Computed values

Within SG4, CsMg₄P₂As [P4/mmm, no. 123] is found to have a bulk modulus K of 30 GPa.

Within PET-OMat-S (machine-learned potential), SrPt₂In₂ [I4/mmm, no. 139] is found to have a bulk modulus K of 78 GPa.

Ca₄MnFeN₄ [Cm, no. 8] was studied in DFT-PBEsol (remark: not the ground state), where its bulk modulus K equals 84 GPa.

AuBiOTe [Cmme, no. 67] was studied in DFT-PBEsol, where its bulk modulus K equals 80 GPa.

Ba4GeP [P4/mmm] was studied in DFT-PBEsol, where its bulk modulus K equals 27 GPa.

Within MACE-MPA-0 (machine-learned potential), K₂TlPO₄ [Imm2, no. 44] is found to have a bulk modulus K of 32 GPa.

InGa₂BSb₄ [Pm, no. 6] was studied in MACE-MPA-0 (machine-learned potential), where its bulk modulus K equals 49 GPa.

Within PET-OMat-S (machine-learned potential), BeCu₂GeTe₂Se₂ [C2, no. 5] is found to have a bulk modulus K of 56 GPa.

MgPt₆Cu [Fm-3m, no. 225] was studied in DFT (LDA), where its bulk modulus K equals 252 GPa.

Ga₂SbTe₄ [I4/m, no. 87] was studied in DFT-HSE06, where its bulk modulus K equals 15 GPa.

Within HISS, MgHf3C4 [Pm-3m] is found to have a bulk modulus K of 215 GPa.

SnCdSeTe [Pmn2₁, no. 31] was studied in r2SCAN+rVV10, where its bulk modulus K equals 48 GPa.

Within PET-MAD-S 1.6 (machine-learned potential), CsLi₂Sb [R-3m, no. 166] is found to have a bulk modulus K of 17 GPa.

Within DFT-PBEsol, Hf₃VN [Pm-3m, no. 221] is found to have a bulk modulus K of 174 GPa.

Ra₂Mg₄Se₃S₃ [C2, no. 5] was studied in PET-MAD-S 1.6 (machine-learned potential), where its bulk modulus K equals 50 GPa.

Within DFT-PBEsol, MgZn7SSe7 [P3m1] is found to have a bulk modulus K of 63 GPa.

Within PET-OMAD-S (machine-learned potential), SrZrCu₂Zn₂ [P-3m1, no. 164] is found to have a bulk modulus K of 64 GPa.

CdTi₂C [R3m, no. 160] was studied in PET-OMat-S (machine-learned potential), where its bulk modulus K equals 112 GPa.

Within PET-OMat-S (machine-learned potential), CdVO₃ [Cmcm, no. 63] is found to have a bulk modulus K of 95 GPa.

HgZn₇S₆Te₂ [P3m1, no. 156] was studied in DFT-PBEsol, where its bulk modulus K equals 65 GPa.

Within DFT-PBEsol, Ta₃C₂As [P6₃/mmc, no. 194] is found to have a bulk modulus K of 260 GPa.

Within MACE-MPA-0 (machine-learned potential), Mn₂FeIn [P4/mmm, no. 123] (remark: doubtful: it relaxed to a cell whose proportions differ from the given one's by over 8%) is found to have a bulk modulus K of 107 GPa.

Within SG4, Li₂Ba₂SbBi [P-6m2, no. 187] is found to have a bulk modulus K of 31 GPa.

Within DFT-PBEsol, CaLaZnCu [P3m1, no. 156] is found to have a bulk modulus K of 49 GPa.